With r2SCAN with spin–orbit coupling, we obtain for conduction electrons in tetragonal In2 P1 Sb1 in I-42d, #122 (remark: The undoped crystal's own electrons and holes change the coefficient by 10 μV/K or more up to 10¹⁸ per cm³ at 900 K, and the second set's often at heavier doping and lower temperature too. Those values hang on the gap, and on giving electrons and holes the same relaxation time. r2SCAN usually makes a gap too narrow. HSE06 gives these bands a gap of 0.69 eV) a peak thermoelectric power factor per relaxation time at 600 K for a thermopower magnitude of 100 μV/K or more of 2.0 ×10¹⁰ W/(m K² s) and a peak thermoelectric power factor per relaxation time at 900 K for a thermopower magnitude of 100 μV/K or more of 4.6 ×10¹⁰ W/(m K² s).
Calculations on valence-band holes in trigonal Bi1 O6 Pd1 Sb1 in P312, #149 with HSE06 with spin–orbit coupling yield a peak thermoelectric power factor per relaxation time at 300 K for a thermopower magnitude of 100 μV/K or more of 7.4 ×10¹⁰ W/(m K² s).
With r2SCAN with spin–orbit coupling, we obtain for electrons in SnS in P-1 (remark: The undoped crystal's own electrons and holes change the coefficient by 10 μV/K or more up to 10¹⁸ per cm³ at 900 K, and the second set's often at heavier doping and lower temperature too. Those values hang on the gap, and on giving electrons and holes the same relaxation time. r2SCAN usually makes a gap too narrow. HSE06 gives these bands a gap of 0.99 eV) a peak relaxation-time-normalized power factor at 300 K of 9.3 ×10¹⁰ W/(m K² s), a peak relaxation-time-normalized power factor at 600 K of 29 ×10¹⁰ W/(m K² s) and a peak relaxation-time-normalized power factor at 900 K of 51 ×10¹⁰ W/(m K² s).
Calculations on valence-band holes in WC-type ZrTe with r2SCAN with spin–orbit coupling (remark: The undoped crystal's own electrons and holes change the coefficient by 10 μV/K or more up to 10²⁰ per cm³ at 300 K, up to 10²⁰ at 600 K and up to 10²¹ at 900 K, and the second set's often at heavier doping and lower temperature too. Those values hang on the overlap, and on giving electrons and holes the same relaxation time. r2SCAN can close a real gap. HSE06 gives these bands no gap) yield a peak relaxation-time-normalized power factor at 300 K of 5.8 ×10¹⁰ W/(m K² s), a peak relaxation-time-normalized power factor at 600 K of 17 ×10¹⁰ W/(m K² s) and a peak relaxation-time-normalized power factor at 900 K of 30 ×10¹⁰ W/(m K² s).
With r2SCAN with spin–orbit coupling, we obtain for conduction electrons in monoclinic F8 Ge2 Zr1 in C2/m, #12 a peak relaxation-time-normalized power factor at 300 K of 13 ×10¹⁰ W/(m K² s), a peak relaxation-time-normalized power factor at 600 K of 14 ×10¹⁰ W/(m K² s) and a peak relaxation-time-normalized power factor at 900 K of 13 ×10¹⁰ W/(m K² s).
Calculations on conduction electrons in tetragonal Ag2 Ge1 Mg1 Te4 in I-42m, #121 with r2SCAN with spin–orbit coupling (remark: The undoped crystal's own electrons and holes change the coefficient by 10 μV/K or more up to 10¹⁹ per cm³ at 600 K and up to 10²⁰ at 900 K, and the second set's often at heavier doping and lower temperature too. Those values hang on the gap, and on giving electrons and holes the same relaxation time. r2SCAN usually makes a gap too narrow. HSE06 gives these bands a gap of 0.60 eV) yield a peak relaxation-time-normalized power factor at 300 K of 5.0 ×10¹⁰ W/(m K² s), a peak relaxation-time-normalized power factor at 600 K of 14 ×10¹⁰ W/(m K² s) and a peak relaxation-time-normalized power factor at 900 K of 25 ×10¹⁰ W/(m K² s).
With r2SCAN with spin–orbit coupling, we obtain for valence-band holes in monoclinic Rh1 Sn1 Te1 in P21/c, #14 (remark: The undoped crystal's own electrons and holes change the coefficient by 10 μV/K or more up to 10¹⁸ per cm³ at 300 K, up to 10¹⁹ at 600 K and up to 10²⁰ at 900 K, and the second set's often at heavier doping and lower temperature too. Those values hang on the gap, and on giving electrons and holes the same relaxation time. r2SCAN usually makes a gap too narrow. HSE06 gives these bands a gap of 0.49 eV) a peak relaxation-time-normalized power factor at 300 K of 17 ×10¹⁰ W/(m K² s), a peak relaxation-time-normalized power factor at 600 K of 45 ×10¹⁰ W/(m K² s) and a peak relaxation-time-normalized power factor at 900 K of 68 ×10¹⁰ W/(m K² s).
Calculations on electrons in TlPd3O4 in Fm-3m with r2SCAN with spin–orbit coupling (remark: The undoped crystal's own electrons and holes change the coefficient by 10 μV/K or more up to 10¹⁸ per cm³ at 900 K, and the second set's often at heavier doping and lower temperature too. Those values hang on the gap, and on giving electrons and holes the same relaxation time. r2SCAN usually makes a gap too narrow. HSE06 gives these bands a gap of 1.96 eV) yield a peak relaxation-time-normalized power factor at 300 K of 9.0 ×10¹⁰ W/(m K² s), a peak relaxation-time-normalized power factor at 600 K of 28 ×10¹⁰ W/(m K² s) and a peak relaxation-time-normalized power factor at 900 K of 44 ×10¹⁰ W/(m K² s).